Computed values

rev-vdW-DF2//r2SCAN+rVV10 gives the reaction Mo(CO)3(cht·H)* + H2 → MoH(CO)3(cht·H)* + H* (with that H on an atom that held the fragment) on amorphous TiO2 with 4.1 OH/nm² after O-H* + Mo(cht)(CO)3 → O-Mo(CO)3(cht·H)* (1.46 nm² cell) (remark: not checked against measurements; a higher saddle may lie on the way; one patch of a glass that a learned potential made) a reaction barrier from the adsorbed state of 1.12 eV and an apparent barrier (transition state vs. separated reactants) of 1.04 eV.
r2SCAN+rVV10 gives the reaction Si-H* + Ru(dmbd)(CO)3 → Si-Ru(CO)3(dmbd·H)* (Ru(dmbd)(CO)3 = tricarbonyl(2,3-dimethylbutadiene)ruthenium) on Si(110) surface with each topmost Si atom capped by one hydrogen atom (1.25 nm² cell) (remark: this method missed its lab check on barriers) a reaction barrier from the adsorbed state of 1.53 eV and an apparent barrier (transition state vs. separated reactants) of 1.07 eV.
HSE06-D3(BJ)//r2SCAN+rVV10 gives the reaction Ge-H* + MoF6 → Ge-MoF5* + HF on dimerized (100) face of Si0.5Ge0.5 (2×1 reconstruction, every dimer atom singly H-terminated) (1.22 nm² cell) (remark: r2SCAN+rVV10 missed its lab check on barriers; a higher saddle may lie on the way; an electron probably moves on adsorption; its electronic state is in doubt; one random arrangement of the alloy; the path was followed in a higher electronic state) a reaction barrier from the adsorbed state of 1.43 eV.
optB88-vdW//r2SCAN+rVV10 gives the reaction Co(C5H5)* + H2 → CoH* + CpH on amorphous Si3N4 with 4.3 NH2 and 4.3 NH per nm², carrying the product of N-H* + CoCp2 → N-Co(C5H5)* + CpH (1.16 nm² cell) (remark: not checked against measurements; a bond of the adsorbed molecule is much longer than in the gas; includes a rearrangement of the surface; its edge-sharing tetrahedra may be unusually reactive; one patch of a glass that a learned potential made; the precursor's own reaction is doubtful; the reference surface relaxed to a lower form; the slab has a lower form) a reaction barrier from the adsorbed state of 0.67 eV.
HSE06-D3(BJ)//r2SCAN+rVV10 gives the reaction O-H* + NiCp2 → O-Ni(C5H5)* + CpH (NiCp2 = bis(cyclopentadienyl)nickel) on amorphous SiO2 surface bearing 4.1 OH groups per nm² (1.45 nm² cell) (remark: r2SCAN+rVV10 missed its lab check on barriers; one patch of a glass that a learned potential made; the adsorbed and transition states count from slightly different forms of the surface; the reference surface relaxed to a lower form; the slab has a lower form) a reaction barrier from the adsorbed state of 1.08 eV.
HSE06-D3(BJ)//r2SCAN+rVV10 gives the reaction O-H* + MoO2Cl2 → O-MoO2Cl* + HCl at a full inhibitor layer of pyridine (bound by pyridine → C5H4N* + H*; 2.0 per nm²) on model native oxide of Mo: a-MoO3, 4.1 OH nm⁻² (1.46 nm² cell) (remark: not checked against measurements; a structure isn't fully relaxed; from a constrained structure, not a true saddle; its electronic state is in doubt; one patch of a glass that a learned potential made) a reaction barrier from the adsorbed state of 0.70 eV.
ωB97M-V//r2SCAN+rVV10 predicts that the reaction C6H15Si* + H2 → C6H16Si + H* at a full inhibitor layer of butyl(dimethylamino)dimethylsilane (bound by SiMe2(nBu)(NMe2) + H* → SiC6H15* + C2H7N; 2.7 per nm²) on amorphous Al2O3 with 7.2 OH per nm² (1.11 nm² cell) (remark: r2SCAN+rVV10 missed its lab check on layers' densities and losses; one patch of a glass that a learned potential made; the slab has a lower form) has a reaction barrier from the adsorbed state of 2.48 eV, an apparent barrier (transition state vs. separated reactants) of 2.34 eV, a reaction energy to the adsorbed products, relative to the separated reactants of 1.02 eV, a ΔE_rxn (separated reactants → separated products) of 1.79 eV and a desorption energy of the gaseous by-product of 0.77 eV.
optB88-vdW//r2SCAN+rVV10 predicts that the reaction MoOCl4 → MoOCl3* + Cl* on W(110)-(2×1)-O (0.5 ML, threefold hollow sites) (1.13 nm² cell) (remark: r2SCAN+rVV10 missed its lab check on barriers; a structure isn't fully relaxed; includes a rearrangement of the surface) has a reaction barrier from the adsorbed state of 0.01 eV.
rev-vdW-DF2//r2SCAN+rVV10 gives the reaction Hf(MeCp)2Me(OMe) → Hf(MeCp)2(OMe)* + Me* (Hf(MeCp)2Me(OMe) = methoxo(methyl)bis(methylcyclopentadienyl)hafnium) on clean platinum (111) surface (1.07 nm² cell) (remark: r2SCAN+rVV10 missed its lab check on barriers; a higher saddle may lie on the way; an approximate top, which may be no true saddle; its electronic state is in doubt; the saddle may be that of another motion) a reaction barrier from the adsorbed state of 0.32 eV and an apparent barrier (transition state vs. separated reactants) of -1.41 eV.
r2SCAN+rVV10 gives the reaction Ru(cymene)(chd·H)* + H2 → Ru(chd·H)(H2)* + cymene (with the co-reactant's H-H bond parted) on a-HfO2 (6.7 OH nm⁻²) bearing O-Ru(cymene)(chd·H)* from O-H* + Ru(cymene)(chd) → O-Ru(cymene)(chd·H)* (1.19 nm² cell) (remark: not checked against measurements; a lower path may exist; a structure isn't fully relaxed; crowded by its periodic images; one patch of a glass that a learned potential made; the saddle may be that of another motion) a reaction barrier from the adsorbed state of 1.43 eV and an apparent barrier (transition state vs. separated reactants) of 1.29 eV.
optB88-vdW//r2SCAN+rVV10 predicts that the reaction MoOCl3* + H2 → MoHCl3(OH)* on disordered RuO2 layer on Ru(0001), with 3.8 OH per nm² (a model of ruthenium's native oxide), carrying the product of O-H* + MoOCl4 → O-MoOCl3* + HCl (1.57 nm² cell) (remark: not checked against measurements; its electronic state is in doubt; one patch of a glass that a learned potential made) has a reaction barrier from the adsorbed state of 1.31 eV, an apparent barrier (transition state vs. separated reactants) of 1.21 eV and a reaction energy to the adsorbed products, relative to the separated reactants of 0.39 eV.
rev-vdW-DF2//r2SCAN+rVV10 predicts that the reaction Ru(tmm)(CO)3 → Ru(tmm)(CO)2* + CO* (Ru(tmm)(CO)3 = tricarbonyl(trimethylenemethane)ruthenium) at a full inhibitor layer of dichlorodimethylsilane (bound by SiMe2Cl2 → SiC2H6Cl* + Cl*; 1.7 per nm²), less one molecule per cell, on bare TiN(100) (1.78 nm² cell) (remark: not checked against measurements; from a constrained structure, not a true saddle; its electronic state is in doubt) has a reaction barrier from the adsorbed state of 1.03 eV.
r2SCAN+rVV10 predicts that the reaction Ru(PhEt)(Et-chd) → RuC8H12* + C8H10* (Ru(PhEt)(Et-chd) = (1-ethyl-1,4-cyclohexadiene)(ethylbenzene)ruthenium) on clean copper (111) surface (1.48 nm² cell) (remark: this method missed its lab check on barriers; an approximate top, which may be no true saddle) has a reaction barrier from the adsorbed state of 0.85 eV and an apparent barrier (transition state vs. separated reactants) of -0.44 eV.
HSE06-D3(BJ)//r2SCAN+rVV10 predicts that the reaction O-H* + Mo(C6H6)2 → O-Mo(C6H6)(C6H6·H)* on wurtzite CoO(0001) with 5.7 bridging OH per nm² (a model of cobalt's native oxide) (1.40 nm² cell) (remark: r2SCAN+rVV10 missed its lab check on barriers; a lower path may exist) has a reaction barrier from the adsorbed state of 1.85 eV.
rev-vdW-DF2//r2SCAN+rVV10 predicts that the reaction MoH(C5H5)2* + H2 → MoH2(C5H5)* + CpH on O-MoH(C5H5)2*-modified a-Ta2O5 (4.7 OH per square nanometre), the chemisorbed product of O-H* + MoCp2H2 → O-MoH(C5H5)2* + H2 (1.27 nm² cell) (remark: not checked against measurements; one patch of a glass that a learned potential made; the precursor's own reaction is doubtful; the slab has a lower form) has a reaction barrier from the adsorbed state of 1.93 eV, an apparent barrier (transition state vs. separated reactants) of 1.87 eV, a reaction energy to the adsorbed products, relative to the separated reactants of 0.54 eV, a ΔE_rxn (separated reactants → separated products) of 2.07 eV, a net reaction energy with reactants and products at infinite separation and the surface annealed of 1.81 eV and a desorption energy of the gaseous by-product of 1.52 eV.
rev-vdW-DF2//r2SCAN+rVV10 predicts that the reaction O-H* + HfCl4 → O-HfCl3* + HCl on hydroxylated rutile-type SnO2(110) with 4.7 μ1-OH and 4.7 μ2-OH per nm² (1.29 nm² cell) (remark: r2SCAN+rVV10 missed its lab check on barriers; sensitive to the slab's thickness) has a reaction barrier from the adsorbed state of 0.74 eV and an apparent barrier (transition state vs. separated reactants) of -0.68 eV.